First-principles data

According to r²SCAN, Fe2NiPt2 intermetallic (Imm2) has a largest atomic moment of 3.32 μB, a magnetisation of 1.39 T, a size of the spin polarisation at Fermi level of 58 % and a lead of parallel spins over the best other order of 11.3 meV per magnetic atom.
According to r²SCAN, sodium thallium palladium fluoride (NaTlPdF6) (P-31c) has a largest atomic moment of 1.40 μB, a magnetisation of 0.00 T and a lead of parallel spins over the best other order of -11 meV per magnetic atom.
According to r²SCAN, TiVN2 (Fd-3m) has a largest atomic moment of 1.40 μB, a magnetisation of 0.00 T, a size of the spin polarisation at Fermi level of 0.0 % and a lead of parallel spins over the best other order of -174 meV per magnetic atom.
At the r2SCAN+U+rVV10 level, MnI2 (Pnma) shows a largest atomic moment of 4.61 μB, a magnetisation of 0.00 T and a lead of parallel spins over the best other order of -14 meV per magnetic atom. In experiments on MnI2 (CdI2 type, P-3m1), the ordered moment is 4.6 μB (for Mn, helimagnetic phase).
According to r²SCAN, LiMn2Al intermetallic (F-43m) has a largest atomic moment of 3.73 μB, a magnetisation of 0.03 T, a size of the spin polarisation at Fermi level of 17 % and a lead of parallel spins over the best other order of -399 meV per magnetic atom.
According to r2SCAN+U, manganese fluoride (MnF4) (I41md) has a largest atomic moment of 2.38 μB, a magnetisation of 0.61 T and a lead of parallel spins over the best other order of 1 meV per magnetic atom.
According to r²SCAN, Y3CI3 (P-31m) has a largest atomic moment of 0.09 μB, a magnetisation of 0.04 T, a size of the spin polarisation at Fermi level of 6 % and a lead of parallel spins over the best other order of 6.6 meV per magnetic atom.
According to r2SCAN+U, manganese vanadium oxide (MnV2O7) (R-3m) has a largest atomic moment of 2.47 μB, a magnetisation of 0.00 T and a lead of parallel spins over the best other order of -10.5 meV per magnetic atom.